Q: What does DFT-r2SCAN give for Ta3AsS6 (space group P6322)?
A: The mass per unit volume is 7.11 g/cm^3, the energy above the lowest-energy combination of other phases is 98 meV per atom, the E_coh is 5.39 eV/atom and the Fermi-level density of states is 0.07 per eV per atom.

Task: estimate the DFT-r2SCAN result for a neutral vacancy on the N sublattice in Li9W11N20 (space group C2/m) (N-rich).
Answer: ΔE_f 1.22 eV

Q: What does DFT-r2SCAN give for CaHgCdF6 (space group P-6)?
A: The clamped-ion permittivity ε_∞ computed with the r2SCAN functional is 3.00.

Task: estimate the DFT-HSE06 result for spinel Sn2GeN4.
Answer: computed bandgap energy 2.03 eV

Task: estimate the DFT-r2SCAN result for ScTa3N6 (space group Ia-3).
Answer: mass per unit volume 9.52 g/cm^3, energy above the lowest-energy combination of other phases -1 meV per atom and E_coh 7.12 eV/atom

Q: What does DFT-r2SCAN give for MnSn (space group P63/mmc)?
A: The shear modulus is 30 GPa and the modulus of elasticity is 79 GPa.

Q: What does rev-vdW-DF2 give for PbS3 (space group P-42_1m)?
A: The mass per unit volume is 5.70 g/cm^3 and the energy above the lowest-energy combination of other phases is 75 meV per atom.

Task: estimate the DFT-r2SCAN result for Pb2SiO5 (space group C2/c).
Answer: computed bandgap energy 2.12 eV

Task: estimate the DFT-r2SCAN result for Ti2GaAl (space group Fm-3m).
Answer: mean atomic volume 15.8 Å3/atom

Q: What does DFT-r2SCAN give for the Sr2PtO4(001) surface (space group I4_1/acd)?
A: The ionization potential is 2.80 eV.

Task: estimate the r2SCAN+rVV10 result for the (0001) surface of Zr2SbSe6 (space group P-31m).
Answer: work function 6.00 eV

Task: estimate the DFT-r2SCAN result for ordered MgSe0.5S0.5 (space group P-4m2).
Answer: shear modulus 19 GPa and modulus of elasticity 52 GPa

Task: estimate the DFT-HSE06 result for Gd4Lu2Al9SiO23N (space group C2).
Answer: computed bandgap energy 4.44 eV

Task: estimate the r2SCAN+rVV10 result for the (21-30) surface of wurtzite LiBr (space group P63mc).
Answer: specific surface energy 0.28 J/m²

Task: estimate the r2SCAN+rVV10 result for NaH2S3 (space group P1).
Answer: formation energy from the elements -0.42 eV/atom

Q: What does DFT-HSE06 give for K2PdSi5S12 (space group I4/mcm)?
A: The computed smallest direct gap is 3.16 eV.

Task: estimate the DFT-r2SCAN result for TaNb2Bi (space group P4/nmm).
Answer: shear modulus 23 GPa and modulus of elasticity 62 GPa

Task: estimate the r2SCAN+U result for TlMnF3 (space group Pm-3m).
Answer: shear modulus 29 GPa and modulus of elasticity 78 GPa

Q: What does DFT-r2SCAN give for LiBa2IrO6 (space group Fm-3m)?
A: The net magnetic moment μ is 0.00 μB per atom.

Q: What does Boltzmann transport at a constant relaxation time (r2SCAN's bands fitted to HSE06's, with spin-orbit coupling) give for Heusler Ru2TaAl (space group Fm-3m) (temperature: 300, bands: hse06, doping: 20)?
A: The n-type Seebeck coefficient S (CRTA, n = 10²⁰ cm⁻³, T = 300 K) is -71 μV K⁻¹, the conductivity effective mass at an electron concentration of 10²⁰ cm⁻³ and 300 K is 0.28 m₀, the complexity factor (n-type, 10²⁰ carriers/cm³, 300 K) is 2.6, the maximum n-type power factor at 300 K (τ = 10 fs) is 6.0 μW/(cm K²), the peak thermoelectric power factor (PF) for electrons along the most favorable axis at 300 K with a constant relaxation time of 10 fs is 6.0 μW/(cm K²) and the n-type PF_best/PF_worst at 300 K and the optimal doping for the best axis is 1.0.

Task: estimate the DFT-r2SCAN result for CuAlZrSiN4 (space group Pc).
Answer: formation energy from the elements -1.17 eV/atom

Task: estimate the DFT-r2SCAN result for AlNbO4 (space group I4_1md).
Answer: shear modulus 118 GPa and modulus of elasticity 302 GPa

Q: What does RPBE give for the Ir3AuBi8(01-12) surface (space group R-3)?
A: The *OH adsorption energy ΔE from RPBE is 0.40 eV, the *OOH adsorption energy ΔE from RPBE is 3.68 eV and the RPBE adsorption energy difference (OH minus OOH) is -3.27 eV.

Q: What does vdW-DF3-opt2 give for LiNH2 (space group P-42_1m)?
A: The mass per unit volume is 1.27 g/cm^3 and the energy above the lowest-energy combination of other phases is 18 meV per atom.
As measured, LiNH2 (I-4) has a density of 1.178 g/cm³ (290.65 K).

Task: estimate the DFT-PBEsol result for the (10-10) surface of Hf3Sn (space group P63/mmc).
Answer: specific surface energy 1.63 J/m²

Q: What does RPBE give for PtTe2 (space group R-3m) (remark: on (0001))?
A: The potential of zero charge (RPBE) is -0.51 V and the electrochemical double layer capacitance per unit area at the RPBE level is 12.0 μF/cm².

Task: estimate the DFT-r2SCAN result for Sc2NiAs (space group Pmc21).
Answer: formation energy from the elements -0.99 eV/atom

Q: What does r2SCAN+rVV10 give for K2BeSnSe4 (space group I-42m)?
A: The formation energy from the elements is -1.00 eV/atom.

Task: estimate the r2SCAN+rVV10 result for Ba8La6H32Se (space group R-3).
Answer: mean atomic volume 15.9 Å3/atom

Task: estimate the derived from HSE06, and from the study of doping limits (r2SCAN+rVV10, against HSE06's band edges) result for CuAl21S32 (space group P-4m2).
Answer: separation of the n-type and p-type Fermi-level pinning energies 0.41 eV

Q: What does DFT-r2SCAN give for the (011) surface of La2Pt (space group Pnma)?
A: The work function is 2.58 eV.

Task: estimate the DFT-r2SCAN result for the LaPtN(102) surface (space group P4_2/mmc) (remark: perhaps lowered by a distortion).
Answer: specific surface energy 0.90 J/m²